Simulation summary

NaLaTeS [No. 166] by r2SCAN+rVV10 -> energy above the convex hull 26 meV atom⁻¹, cohesive energy per atom 4.60 eV atom⁻¹, ρ_calc 4.44 g cm⁻³, ΔHf (incl. SOC) -1.862 eV atom⁻¹
Rb2KAs2Cl9 [P321] by r2SCAN+rVV10 -> VB1–VB2 splitting 1.27 eV
Hf₆RuSb₂ [No. 189] by r²SCAN (remark: metallic, and in good metals electrons carry most of the heat) -> ratio of bulk to shear moduli (K/G) 2.01, longitudinal elastic wave velocity (vl) 4.22 km/s, shear-wave speed cs 2.31 km/s, Debye sound velocity vD 2.57 km/s, Debye temperature θD 278 K, lower limit of lattice thermal conductivity 0.65 W m⁻¹ K⁻¹
Y₈GeSb₄Se₃ [No. 166] by r2SCAN+rVV10 -> DOS at EF 0.24 per eV per atom